DFT results

According to GGA-PBEsol, a sheet of MoSTe (remark: doubtful) has an IP of 5.91 eV.

According to SevenNet-l3i5 (machine-learned potential), ErPt5 (space group Cmmm) has an atomic volume of 18.4 Å³ per atom.

According to PET-OMat-S (machine-learned potential), neutral V$_{Zn}$ in Al$_{2}$ZnSiO$_{6}$ (space group P$\bar{3}$m1, no. 164) (40-atom supercell, referenced to the pure elements) (remark: doubtful: it includes the strain energy of another functional's geometry) has an E$_{f}$ of 5.17 eV.

At the r²SCAN+rVV10 level, TaNb3PN3 (space group Pm) (remark: doubtful: the average over energy may be far from the value at the Fermi level itself, and can even change the other way) shows an average DOS within approximately ±0.4 eV of the Fermi level of 0.123 states/eV per atom.

At the MACE-MPA-0 (machine-learned potential) level, neutral V$_{In}$ (site 1 of 3) in Al$_{2}$GaIn$_{3}$N$_{6}$ (space group Cm, no. 8) (36-atom supercell, referenced to the pure elements) shows an E$_{f}$ of 5.17 eV.

According to PBE+D3(BJ), a free-standing 2D crystal of SnZrSe$_{4}$ (space group P2/m, no. 10) (1 monolayer) has a formation energy from the elements of -0.69 eV atom⁻¹.

According to HSE06@PBE, the (11$\bar{2}$0) face of ZnCd$_{2}$STe$_{2}$ (space group P3m1, no. 156) (slab thickness = 8.6 Å) has an IP of 5.88 eV.

According to GGA-PBEsol, Co$_{2}$LiS$_{2}$O$_{2}$ (space group Cm, no. 8) has a formation energy from the elements of -0.92 eV atom⁻¹.

According to MACE-MPA-0 (machine-learned potential), Ge$_{3}$Si$_{8}$P (space group P1, no. 1) (mid pair) (remark: doubtful: the cells may differ in a second way, such as a distortion that only some of them made, so their differences needn't come from the stated change) has a pair interaction energy E$_{int}$ (negative values indicate attraction) of -0.047 eV.

According to r²SCAN, the (10-10) surface of HfMnGe (space group P-62m) (11.3 Å film) has an average DOS within approximately ±0.2 eV of the Fermi level of 0.595 states/eV per atom, a near-E$_{F}$ spin polarization of -10.99 % and a maximum site-projected spin moment of 3.362 Bohr magnetons.

According to DFT-LDA, Sb$_{Se}$ in Mg$_{6}$S$_{5}$Se (space group P3m1, no. 156) (1/4 substitution) has a substitutional energy of 3.36 eV.

According to PET-OMAD-S (machine-learned potential), TaLi$_{2}$SbN$_{4}$ (space group C2/m, no. 12) has an atomic volume of 10.7 Å³ per atom.

According to PBE+D3(BJ), a free-standing 2D crystal of SnCuO$_{2}$ (space group P4mm, no. 99) (2L) has a work function Φ of 5.09 eV.

At the GGA-PBE level, the (100) surface of KNiFeAs2 (space group I-4m2) (5.7 Å film) (remark: doubtful) shows a surface formation energy of 0.94 J m-2.

According to GGA-PBE, the (11-20) surface plane of LuY2Ni3Sb3 (space group P3m1) (4.5 Å slab) has a computed band gap of 0.32 eV.

At the r²SCAN level, Mn$_{Si}$ in ordered Sn$_{0.5}$Si$_{0.125}$Ge$_{0.375}$ (space group P3m1, no. 156) (biaxially strained by +3% in the ordered crystal's own (0001) plane, 1 out of 4) shows an average DOS within approximately ±0.4 eV of the Fermi level of 0.190 states/eV per atom, a near-E$_{F}$ spin polarization of 14.56 %, a net magnetic moment of the simulation cell (spin only) of 3.878 Bohr magnetons and a maximum site-projected spin moment of 3.891 Bohr magnetons.